Computed values

We ran r²SCAN on a neutral N vacancy (site 1 of 3) in Hf5TiN5 [C2/m] (33-atom cell, from the pure elements) (remark: doubtful) and found that its formation enthalpy is 3.6 eV.
When a V_Ir[0] center (site 2 of 3) in trigonal Al6RhIr3 [P3m1, trigonal] (30-atom cell, from the pure elements) is calculated with HSE06 (remark: doubtful: it includes the strain energy of another functional's geometry), the formation enthalpy is 1.7 eV.
We ran LDA on a neutral Zr vacancy in Hf2Zr2C3 [P-1] (28-atom cell, from the pure elements) (remark: doubtful: it includes the strain energy of another functional's geometry) and found that its formation enthalpy is 6.2 eV.
When a V_Sc[0] center in rhombohedral InSc6N7 [R-3, rhombohedral] (28-atom cell, from the pure elements) is calculated with r²SCAN, the formation enthalpy is 10.0 eV.
We ran TM on a V_Se[0] center (site 1 of 4) in rhombohedral Sc2GeSe4 [R3m, rhombohedral] (28-atom cell, from the pure elements) (remark: doubtful: it includes the strain energy of another functional's geometry) and found that its formation enthalpy is 2.4 eV.
When a V_Br[0] center in trigonal Ca2BaBr6 [P-31m, trigonal] (27-atom cell, from the pure elements) is calculated with MACE-MPA-0 (machine-learned potential), the formation enthalpy is 3.3 eV.
When a V_Se[0] center (site 3 of 3) in monoclinic Cd5PbS3Se3 [Cm, monoclinic] (36-atom cell, from the pure elements) is calculated with GGA-PBEsol, the formation enthalpy is 2.3 eV.
We ran PET-OMat-S (machine-learned potential) on an Al_Cu[0] center (6-fold site) in trigonal AlCuLu [P31m, trigonal] (27-atom cell, from the pure elements) and found that its formation enthalpy is 0.6 eV.
We ran vdW-DF-C09 on a neutral Zn vacancy in SrZn2F6 [C2/m] (36-atom cell, from the pure elements) and found that its formation enthalpy is 8.0 eV.
When a V_Sn[0] center in orthorhombic ordered Sn0.25Ge0.75 [Pmm2, orthorhombic] (32-atom cell, Sn-rich) is calculated with HSE06 (remark: doubtful: it includes the strain energy of another functional's geometry), the formation enthalpy is 2.5 eV.
When an Ag_Cr[0] center in cubic Ag7Cr [Fm-3m, cubic] (32-atom cell, Cr-rich) is calculated with GGA-PBEsol, the formation enthalpy is -1.5 eV.
We ran GGA-PBEsol on a N_i[0] center in hexagonal Al2Cu3Y [P6/mmm, hexagonal] (36-atom cell, from the pure elements) and found that its formation enthalpy is -0.8 eV.